orthorhombic MgIr4B3 [Pmmm, orthorhombic]
functional: r2SCAN meta-GGA
volume-normalised absorption cross-section of a small spherical particle in water over 400–700 nm: 12 μm²/μm³
volume-normalised absorption cross-section of a small spherical particle in water over 700–1350 nm: 8.0 μm²/μm³

trigonal Rb3Li2PdF9 [P-3m1, trigonal]
functional: r2SCAN meta-GGA
computed Eg (direct): 2.41 eV

monoclinic RbNa2ZrF8 [P2/m, monoclinic]
functional: r2SCAN meta-GGA
E_form: -3.21 eV per atom

tetragonal SrScGa [P4/nmm, tetragonal]
functional: r2SCAN meta-GGA
magnetic moment per atom: 0.00 Bohr magnetons per atom